Computed values

At the DFT (r2SCAN) level, a neutral missing Bi atom (v_{Bi}) in trigonal BiSrSbO6 (#149) (Bi-rich) shows a formation energy of 8.79 eV.

According to DFT (r2SCAN), triclinic K2ZnGeH2S4 (#2) has a net magnetic moment of 0.00 μB/atom.

According to DFT (r2SCAN), Zn2SnO4 (P4122) has a net magnetic moment of 0.00 μB/atom.

At the r²SCAN+U with 0 eV on Mn level, the (31-1) facet of monoclinic Mn3Ca2O8 (#12) (on: anion, u: Mn 0) shows an adsorption energy of H on an anion of -1.20 eV.

According to hybrid DFT (HSE06), tetragonal AlAg2BSe4 (#82) has a complexity factor of the holes in HSE06 of 2.7, a hole mass in HSE06, in the lightest direction of 0.80 mₑ, a hole mass in HSE06, in the heaviest direction of 0.89 mₑ, a least vertical distance from the holes' band to the next, near its edge, in HSE06 of 0.26 eV, an assured complexity factor of the holes in HSE06 of 1.2 and an assured density-of-states mass of the holes in HSE06 of 0.81 mₑ.

At the DFT (r2SCAN) level, the (001) facet of tetragonal Os5Fe11 (#123) shows a surface energy of 3.08 J/m2.

According to hybrid DFT (HSE06), K2Nb3F9 (C2/m) has a calculated band gap of 2.23 eV.

At the DFT (r2SCAN) level, orthorhombic Y3CBi (#65) shows a density of 6.66 g/cm³, an energy above competing phases of -3 meV/atom, a cohesive energy of 5.16 eV/atom and a states at Fermi level of 0.50 per eV per atom.

According to r²SCAN with independent particles and r²SCAN's gap, chalcopyrite-type FeAgS2 (gap: own, wavelength: 589, thickness: 500) has a spread of the onset of absorption between polarisations of 0.00 eV, an absorption coefficient at 589 nm of 51.32 per μm, a limiting solar efficiency of a film 500 nm thick of 19.1 % and an electronic permittivity by independent particles of 11.94.

At the HSE06 with spin-orbit coupling where it matters, over all directions level, trigonal Ga4In2O9 (#165) shows a mean electron effective mass of 0.24 m_e.

At the optB86b-vdW level, orthorhombic HgLiAsO4 (#62) shows a formation energy of -1.31 eV/atom.

At the RPBE level, rhombohedral InGe6Te8 (#148) (compare: mixture) shows a volume in RPBE of 47.45 Å³ per atom and a formation energy in RPBE of -0.074 eV per atom.

At the DFT (r2SCAN) level, the (201) facet of orthorhombic GaAg2Ca (#62) shows a surface energy of 0.87 J/m2.

At the the study of a defect (r²SCAN, against HSE06's band edges) level, interstitial Li in Ag2(ClO4)(SCN) (C2/c) shows a defect's formation energy in mid-gap, under the growth that favours it of 2.33 eV and an interstitial's formation energy in mid-gap, from its element of -1.68 eV.

At the DFT (LDA) level, tetragonal Ta3Te2 (#139) shows a density of 12.39 g/cm³, an energy above competing phases of -1 meV/atom and a states at Fermi level of 0.46 per eV per atom.

At the DFT (r2SCAN) level, cubic Be4OsZr (#216) shows a formation energy of -0.47 eV/atom.

At the G0W0 from r²SCAN (with r²SCAN's spin-orbit coupling added) level, tetragonal ordered Mg0.5Cd0.5Se (#115) shows a calculated excess of the least direct gap over the band gap by G0W0 with spin-orbit coupling of 0.00 eV.

At the DFT (r2SCAN) level, MgCu6Al6 (Immm) shows a density of 5.22 g/cm³, an energy above competing phases of 23 meV/atom, a cohesive energy of 3.81 eV/atom and a states at Fermi level of 0.28 per eV per atom.

At the DFT (r2SCAN) level, orthorhombic Tc3Mo2Ti3 (#71) shows a formation energy of -0.46 eV/atom.

According to DFT (r2SCAN), cubic GaSc3O (#221) has a bulk modulus of 113 GPa.

At the DFT (r2SCAN) level, orthorhombic GeSeS (#24) shows a net magnetic moment of 0.00 μB/atom.

According to DFT (r2SCAN), the (010) facet of monoclinic In3Rh7 (#11) has a surface energy of 1.59 J/m2.

According to r²SCANh, HfSn15O32 (Fmmm) has a net magnetic moment of 0.00 μB/atom.

According to DFT (r2SCAN), the (111) facet of tetragonal Ga4Co5Mn (#123) has a surface energy of 1.87 J/m2.